Computed values

CaSnO3, (110) film, about 12 Å thick (on the ordered crystal's own axes), with Sr for the outermost Ca by DFT (PBEsol) (remark: doubtful: the cells may differ in a second way, such as a distortion that only some of them made, so their differences needn't come from the stated change) => E_vac − E_VBM 5.27 eV
sodium zinc arsenate in I-4, (100) face, 7.7 Å thin film by hybrid DFT (HSE06) => E_vac − E_VBM 8.30 eV
GaTaO4 in C2/m, (001) surface, 19.1 Å film by DFT (PBEsol) => E_vac − E_VBM 6.97 eV
ordered In0.2Ga0.8P0.2As0.8 in R3m, (11-20) face, 8.1 Å thin film by vdW-DF3-opt1 => E_vac − E_VBM 5.17 eV
yttria, slab cut parallel to the (001) plane, thickness ≈ 13 Å, Gd substituted for the outermost Y by HISS => E_vac − E_VBM 4.85 eV
ordered Mg0.5Zn0.5Se0.75Te0.25 in Cm, (010) face, 4.2 Å thin film by MS1 => E_vac − E_VBM 6.12 eV
ordered CdS0.5Se0.5 in I-42d, (110) face, 8.4 Å thin film by MS-B86bl => E_vac − E_VBM 5.80 eV
Mg2Cd3S2Se3 in Cm, (010) surface, 8.4 Å film by hybrid DFT (HSE06) => E_vac − E_VBM 6.65 eV